Computed values

Formula & System & Functional & Remark & Leading-edge position of the O K-edge XAS at σ$_{abs}$ = 0.25 Mb [eV] & Normalized first moment of the O K-edge XAS spectrum over 528–548 eV [eV] & Photon energy of the 1st of 2 absorption maxima at the oxygen K edge [eV] & Energy of the 2nd of 2 maxima in the oxygen K-edge X-ray absorption spectrum [eV] \\
\hline
amorphous InGaZnO$_4$ (a-InGaZnO$_4$) & O atom (neighbours Ga at 1.83 Å (which has 4 O), Zn at 2.06 Å (5 O), In at 2.12 Å (5 O), Zn at 2.14 Å (5 O)), defect-free, quenched sample 5, 1 eV broadening, energy scale calibrated to ZnO's measured peak & LAK with a full core hole on r2SCAN geometries & such values missed their lab check; a learned potential made the glass & 532.51 & 538.58 & 535.4 & 544.0 \\